{"compound": "V8Sn", "space_group": "R-3", "system": "(01-12) surface", "method": "DFT (PBEsol)", "specific surface energy [J/m²]": 2.36}